Task: estimate the r²SCAN+rVV10 result for K2AsP2 (space group No. 69).
Answer: P 3p electron count per atom (filled states) 3.8 and occupied P 3p band center relative to the valence band maximum -3.45 eV